We ran DFT (r2SCAN) on Pd₉VTa₂ (No. 123) and found that its Fermi-level DOS projected onto Ta 5d orbitals (per eV per Ta atom) is 0.61, its Fermi-level DOS projected onto V 3d orbitals (per eV per V atom) is 0.091 and its Fermi-level DOS projected onto Pd 4d orbitals (per eV per Pd atom) is 0.068.

We ran DFT (r2SCAN) on yttrium fluoride (No. 194) and found that its ab-plane hole mass is 2.5 m0 and its hole effective mass along the c axis is 3.3 m0.

When AuNiMg₂ (No. 123) is calculated with DFT (r2SCAN), the unscreened Drude ħω_p is 6.15 eV, the smallest principal Drude plasma energy ħω_p is 5.95 eV, the lowest-energy plasmon is 9.93 eV, the localised surface plasmon Q factor (−ε_1/ε_2) for 633 nm light is 0.67, the percentage of solar radiation absorbed by an opaque slab is 25 % and the luminous transmittance T_lum for a 10 nm thin film is 24 %.

We ran r2SCAN+rVV10 on MgCu₂I₄ (No. 111) and found that its ⟨q_Bader⟩(Cu) is 0.38 e, its ⟨q_Bader⟩(Mg) is 1.64 e and its ⟨q_Bader⟩(I) is -0.60 e.